Calculated properties

Q: What does HSE give for CdZnTe2 (space group P-4m2) (+2% uniaxial strain along [110])?
A: The calculated VBM–CBM gap is 1.69 eV.